Simulation summary

HSE06 hybrid DFT predicts that O$_{i}^{×}$ in BaNi$_{2}$Cu$_{3}$ (Cmcm, #63) (24-atom simulation cell) has a N(E) within ~0.4 eV of E$_{F}$ of 0.351 states/eV per atom.